First-principles data

transition state of the gas-phase reaction Ru(C2H5)Cp(CO)2 + Si(NH2)4 → Ru(NHSi(NH2)3)Cp(CO)2 + C2H6, singlet path; second reactant: a molecular model of an amino group; surface modeled: silicon nitride by ωB97X-D3(BJ) (remark: another of the model's groups binds in the highest saddle, which may lie too low) → magnitude of the imaginary vibrational frequency 1511 1/cm, Ru···N separation in the additional bonding contact between the reactants 2.18 Å, Ru-N Mayer bond order (extra bond between the reactants) 0.42, Ru···H separation in the additional bonding contact between the reactants 1.85 Å, Ru-H Mayer bond order (extra bond between the reactants) 0.19, Hirshfeld group charge Q of the atoms originating from the first reactant -0.05 e
monoclinic ZrO2(-111), hydroxylated (4.5 bridging OH per nm²), reaction O-H* + HfCp(OMe)3 → O-Hf(OMe)3* + CpH (HfCp(OMe)3 = (cyclopentadienyl)trimethoxohafnium), in-plane cell area 1.33 nm², pressure of the gas 10 Pa by transition-state theory on ωB97M-V//r2SCAN+rVV10 (remark: r2SCAN+rVV10 missed its lab check on sticking probabilities; includes a rearrangement of the surface) → activation energy of the reaction from the adsorbed state, from the local Arrhenius slope at 250 °C 1.00 eV, log10 of the rate constant from the adsorbed state in s⁻¹ at 250 °C 4.7
cyclo[C(CHCH)CHCHCHCHCH](ads) + O(ads) → cyclo[C(CCH)CHCHCHCHCH](ads) + OH(ads) on Mo(110) by harmonic transition-state theory on r2SCAN+rVV10//rev-vdW-DF2 (remark: the same calculation in rev-vdW-DF2 missed its lab check on barriers) → log10 of the forward rate coefficient in s⁻¹ per surface site at 200 °C, for unit coverages of the reactants -6.6, log10 of the forward rate coefficient in s⁻¹ per surface site at 300 °C, for unit coverages of the reactants -3.1, log10 of the forward rate coefficient in s⁻¹ per surface site at 400 °C, for unit coverages of the reactants -0.7, 300 °C reverse rate constant per site at unit coverages, log10(k/s⁻¹) 0.2
CH3Cl on the (111) surface of rhodium by RPBE//rev-vdW-DF2 (remark: the same calculation in rev-vdW-DF2 missed its lab check) → adsorbate binding energy (negative = attractive) 0.07 eV, formation energy relative to CH4(g), HCl(g) and H2(g) 1.01 eV
the reaction Ta(CH2)(CH3)2Cl2* → Ta(CH3)2Cl2* + CH2* on Al-terminated Al3Ta(110) by optB88-vdW//rev-vdW-DF2 (remark: the same calculation in rev-vdW-DF2 missed its lab check) → intrinsic activation energy of the surface step, from the adsorbed reactant 0.39 eV
dissociative electron attachment to gas-phase ZrF yielding F⁻ and Zr by PBE0-D3(BJ)//ωB97X-D3(BJ) (remark: not checked against measurements; a ground state's spin is unsure; an atom's spin-orbit lowering may be too small) → thermochemical threshold Eth(0 K) 3.06 eV
boron nitride (BN) in F-43m, complex of a C-on-B substitution and a C-on-B substitution, charge +1, Cs symmetry, atom: the defect's C with the longer distance to its nearest N, with 3 N as neighbours by PBEsol at r2SCAN's lattice → highest single-atom vibrational wavenumber with all other atoms frozen 1009 1/cm
a-HfO2/1L-WS2 heterostructure, O atom (bonded to 3 Hf at 2.03 to 2.10 Å; 6.3 Å into the amorphous HfO2 from the interface) in a stack by HSE06 on HSE06+D3(BJ) geometries (remark: one small model of the interface) → O IAO charge (ground state) -0.76 e